First-principles data

When Al2 Ir1 Rh1 [Fm-3m, cubic] is calculated with the RPA on formation and cohesion (on PBEsol's orbitals), the ACFDT-RPA formation energy is -1.04 eV/atom.

When Be1 Si1 Ti1 [Pnma, orthorhombic] is calculated with the RPA on formation and cohesion (on PBEsol's orbitals) (remark: from hcp Ti), the ACFDT-RPA formation energy is -0.54 eV/atom.

We ran the RPA on formation and cohesion (on PBEsol's orbitals) on As1 Hg1 K1 [P6_3/mmc, hexagonal] (remark: from grey As) and found that its ACFDT-RPA formation energy is -0.39 eV/atom.

We ran the RPA on formation and cohesion (on PBEsol's orbitals) on In1 Pt1 Y1 [P-62m, hexagonal] (remark: from fcc In) and found that its ACFDT-RPA formation energy is -1.08 eV/atom.

When Pt1 Tl2 [I4/mcm, tetragonal] is calculated with the RPA on formation and cohesion (on PBEsol's orbitals), the ACFDT-RPA formation energy is -0.09 eV/atom.

When Hg1 Tc1 Ti2 [P4/mmm, tetragonal] is calculated with the RPA on formation and cohesion (on PBEsol's orbitals) (remark: from hcp Ti), the ACFDT-RPA formation energy is -0.37 eV/atom.

We ran the RPA on formation and cohesion (on PBEsol's orbitals) on Ag1 F6 K1 [R-3, rhombohedral] and found that its ACFDT-RPA formation energy is -1.28 eV/atom and its atomisation energy per atom within the random phase approximation (RPA) is 2.16 eV/atom.

We ran the RPA on formation and cohesion (on PBEsol's orbitals) on BeSiN2 [P41212] and found that its ACFDT-RPA formation energy is -1.28 eV/atom and its atomisation energy per atom within the random phase approximation (RPA) is 5.58 eV/atom.

We ran the RPA on formation and cohesion (on PBE's orbitals) on CaMg2N2 (calcium magnesium nitride) [P-3m1, trigonal] and found that its ACFDT-RPA formation energy is -0.93 eV/atom and its atomisation energy per atom within the random phase approximation (RPA) is 3.70 eV/atom.

When Mg2FeH6 (magnesium iron hexahydride) [Fm-3m, cubic] is calculated with the RPA on formation and cohesion (on PBE's orbitals), the ACFDT-RPA formation energy is -0.28 eV/atom and the atomisation energy per atom within the random phase approximation (RPA) is 2.60 eV/atom. In the lab, it shows a formation enthalpy of -232.2 kJ/mol.

We ran the RPA on formation and cohesion (on PBEsol's orbitals) on RhBe5 [F-43m] and found that its ACFDT-RPA formation energy is -0.38 eV/atom and its atomisation energy per atom within the random phase approximation (RPA) is 3.94 eV/atom.

When Au1 La1 Sn1 [P6_3/mmc, hexagonal] is calculated with the RPA on formation and cohesion (on PBEsol's orbitals) (remark: from white Sn), the ACFDT-RPA formation energy is -0.88 eV/atom.